Calculated properties

- 2H-WSe2 (P63/mmc), Ti on W's site, in the growth that favours it most, with chemical potentials relative to the elements of -3.93 eV for Ti and -1.83 eV for W: r2SCAN+rVV10 with HSE06 band edges (remark: not checked against measurements) formation energy with Fermi level at valence band top (charge -1) 1.45 eV, formation energy with Fermi level at valence band top (charge -2) 2.26 eV, formation energy with Fermi level in mid gap 0.70 eV
- MgAl2O4 spinel (Fd-3m), B on Al's site, in the growth that favours it most, with chemical potentials relative to the elements of -5.1 eV for B and -6.71 eV for Al: r2SCAN with HSE06 band edges (remark: an unsure finite-size correction; not checked against measurements) formation energy with Fermi level at valence band top (charge +3) 0.60 eV
- c-BAs, tungsten-for-boron substitution (WB), best-case growth conditions for incorporation, μ_W = -0.61 eV and μ_B = -0.24 eV with the elemental standard states as zero: r2SCAN with HSE06 band edges (remark: not checked against measurements) formation energy with Fermi level at valence band top (charge +1) 5.38 eV, formation energy with Fermi level at valence band top (charge 0) 5.99 eV, formation energy with Fermi level at valence band top (charge -1) 7.11 eV, formation energy with Fermi level at valence band top (charge -2) 8.93 eV, formation energy with Fermi level in mid gap 5.99 eV
- GaP, chromium-for-gallium substitution (CrGa), best-case growth conditions for incorporation, μ_Cr = -0.21 eV and μ_Ga = -0.2 eV with the elemental standard states as zero: r2SCAN with HSE06 band edges (remark: not checked against measurements) formation energy with Fermi level at valence band top (charge +1) 0.94 eV, formation energy with Fermi level at valence band top (charge 0) 1.41 eV, formation energy with Fermi level at valence band top (charge -1) 2.62 eV, formation energy with Fermi level at valence band top (charge -2) 4.60 eV, formation energy with Fermi level in mid gap 1.41 eV
- trigonal YOF, gadolinium-for-yttrium substitution (GdY), best-case growth conditions for incorporation, μ_Gd = 0 eV and μ_Y = -0.2 eV with the elemental standard states as zero: r2SCAN with HSE06 band edges (remark: the guest's 4f shell is frozen; not checked against measurements) formation energy with Fermi level at valence band top (charge 0) 0.03 eV, formation energy with Fermi level at valence band top (charge -1) 6.23 eV, formation energy with Fermi level at valence band top (charge -2) 12.54 eV, formation energy with Fermi level in mid gap 0.03 eV
- AlSb, sodium-for-aluminum substitution (NaAl), best-case growth conditions for incorporation, μ_Na = -0.88 eV and μ_Al = -0.48 eV with the elemental standard states as zero: r2SCAN+rVV10 with HSE06 band edges (remark: not checked against measurements) formation energy with Fermi level at valence band top (charge -1) 2.83 eV, formation energy with Fermi level at valence band top (charge -2) 3.73 eV, formation energy with Fermi level in mid gap 1.95 eV
- ferroelectric orthorhombic HfO2, carbon-for-hafnium substitution (CHf), best-case growth conditions for incorporation, μ_C = -1.89 eV and μ_Hf = -9.15 eV with the elemental standard states as zero: r2SCAN with HSE06 band edges + a polaron self-interaction correction (remark: not checked against measurements) formation energy with Fermi level at valence band top (charge +1) 1.23 eV
- ferroelectric orthorhombic ZrO2, rhenium-for-zirconium substitution (ReZr), best-case growth conditions for incorporation, μ_Re = 0 eV and μ_Zr = -6.26 eV with the elemental standard states as zero: r2SCAN with HSE06 band edges (remark: not checked against measurements) formation energy with Fermi level at valence band top (charge -3) 14.80 eV, formation energy with Fermi level in mid gap 1.12 eV
- GaN, cerium-for-gallium substitution (CeGa), best-case growth conditions for incorporation, μ_Ce = -2.37 eV and μ_Ga = -0.27 eV with the elemental standard states as zero: r2SCAN with HSE06 band edges (remark: not checked against measurements) formation energy with Fermi level at valence band top (charge +1) 0.12 eV, formation energy with Fermi level at valence band top (charge 0) 2.41 eV, formation energy with Fermi level at valence band top (charge -1) 6.47 eV, formation energy with Fermi level in mid gap 1.73 eV
- diamond cubic Si (Fd-3m), H on Si's site, in the growth that favours it most, with chemical potentials relative to the elements of -0.71 eV for H and 0 eV for Si: r2SCAN with HSE06 band edges (remark: the defect may not keep this charge in a larger cell; an unsure finite-size correction; not checked against measurements) formation energy with Fermi level at valence band top (charge -3) 8.03 eV
- GaAl7N8 (Cm), O on N's site, an ordered alloy, on the 4b site with 3 Al + 1 Ga neighbours at a mean 1.90 Å, in the growth that favours it most, with chemical potentials relative to the elements of -4.21 eV for O and -1.3 eV for N: r2SCAN with HSE06 band edges (remark: not checked against measurements) formation energy with Fermi level at valence band top (charge -2) 13.16 eV
- wurtzite BeO (P63mc, No. 186), arsenic-for-beryllium substitution (AsBe), best-case growth conditions for incorporation, μ_As = 0 eV and μ_Be = -3.85 eV with the elemental standard states as zero: r2SCAN with HSE06 band edges (remark: not converged with the cell's size; an unsure finite-size correction; not checked against measurements) formation energy with Fermi level at valence band top (charge -4) 36.60 eV
- AlN, molybdenum at an interstitial site (Mo_i), at the chemical-potential limit giving the lowest formation energy, Δμ(Mo) = 0 eV (elemental reference): r2SCAN with HSE06 band edges (remark: a lower state may be missing; an unsure finite-size correction; not checked against measurements) formation energy with Fermi level at valence band top (charge +3) 1.64 eV, formation energy with Fermi level at valence band top (charge +2) 3.51 eV, formation energy with Fermi level in mid gap 9.11 eV
- zinc-blende GaAs (F-43m), B on Ga's site, in the growth that favours it most, with chemical potentials relative to the elements of -0.24 eV for B and -0.9 eV for Ga: r2SCAN with HSE06 band edges (remark: the defect may not keep this charge in a larger cell; not checked against measurements) formation energy with Fermi level at valence band top (charge -1) 3.17 eV
- macedonite (TiPbO3), chromium at an interstitial site (Cr_i), Δμi = 0 for all elements, relative to the elemental phases: DFT-HSE06 (remark: a lower state may be missing; an unsure finite-size correction; a hybrid suits this metal reservoir poorly; not checked against measurements) formation energy with Fermi level at valence band top (charge +6) -5.05 eV
- α-quartz GeO2, phosphorus-for-oxygen substitution (PO), Δμ_P = 0 eV, Δμ_O = 0 eV, relative to the elemental phases: r2SCAN with HSE06 band edges (remark: an unsure finite-size correction; not checked against measurements) formation energy with Fermi level at valence band top (charge +5) -5.91 eV, formation energy with Fermi level at valence band top (charge +4) -4.82 eV, formation energy with Fermi level at valence band top (charge +3) -3.29 eV
- zinc-blende AlP (F-43m), interstitial Co, in the growth that favours it most, with chemical potentials relative to the elements of -0.33 eV for Co: r2SCAN with HSE06 band edges (remark: a lower state may be missing; the defect may not keep this charge in a larger cell; an unsure finite-size correction; not checked against measurements) formation energy with Fermi level at valence band top (charge +3) 0.98 eV
- Al7BN8 (Cm, No. 8), oxygen at an interstitial site (O_i), atomically ordered alloy, each species in equilibrium with its pure elemental phase: DFT-HSE06 (remark: a lower state may be missing; not checked against measurements) formation energy with Fermi level at valence band top (charge -2) 4.57 eV
- ζ-Nb2O5, carbon at an interstitial site (C_i), at the chemical-potential limit giving the lowest formation energy, Δμ(C) = 0 eV (elemental reference): r2SCAN with HSE06 band edges + a polaron self-interaction correction (remark: a lower state may be missing; not checked against measurements) formation energy with Fermi level at valence band top (charge +3) -6.38 eV
- rutile TiO2 (P42/mnm), interstitial Ni, in the growth that favours it most, with chemical potentials relative to the elements of 0 eV for Ni: r2SCAN with HSE06 band edges (remark: a lower state may be missing; not checked against measurements) formation energy with Fermi level at valence band top (charge +4) -6.58 eV, formation energy with Fermi level at valence band top (charge +3) -5.55 eV, formation energy with Fermi level at valence band top (charge +2) -3.94 eV, formation energy with Fermi level at valence band top (charge 0) 2.15 eV, formation energy with Fermi level in mid gap -0.57 eV
- 4H-SiC, tantalum at an interstitial site (Ta_i), at the chemical-potential limit giving the lowest formation energy, Δμ(Ta) = -0.98 eV (elemental reference): r2SCAN with HSE06 band edges (remark: a lower state may be missing; not checked against measurements) formation energy with Fermi level at valence band top (charge +2) 7.34 eV, formation energy with Fermi level at valence band top (charge +1) 9.08 eV, formation energy with Fermi level at valence band top (charge 0) 11.57 eV, formation energy with Fermi level at valence band top (charge -1) 14.39 eV, formation energy with Fermi level in mid gap 10.48 eV
- ordered In0.125Al0.875N (Cm, No. 8), arsenic at an interstitial site (As_i), chemically ordered alloy, μ_As − μ_As(element) = -0.78 eV: r2SCAN with HSE06 band edges (remark: a lower state may be missing; an unsure finite-size correction; not checked against measurements) formation energy with Fermi level at valence band top (charge +4) 1.83 eV, formation energy with Fermi level at valence band top (charge +3) 2.85 eV, formation energy with Fermi level at valence band top (charge +2) 5.06 eV
- TiZrPb2O6 (R3m, No. 160), arsenic-for-zirconium substitution (AsZr), best-case growth conditions for incorporation, μ_As = -0.15 eV and μ_Zr = -6.65 eV with the elemental standard states as zero: r2SCAN with HSE06 band edges (remark: not checked against measurements) formation energy with Fermi level at valence band top (charge +1) -1.05 eV, formation energy with Fermi level at valence band top (charge 0) 1.44 eV, formation energy with Fermi level at valence band top (charge -1) 3.18 eV, formation energy with Fermi level in mid gap 0.89 eV
- alpha-Si3N4, tantalum at an interstitial site (Ta_i), at the chemical-potential limit giving the lowest formation energy, Δμ(Ta) = -0.8 eV (elemental reference): r2SCAN with HSE06 band edges (remark: a lower state may be missing; the defect may not keep this charge in a larger cell; an unsure finite-size correction; not checked against measurements) formation energy with Fermi level at valence band top (charge +5) -1.06 eV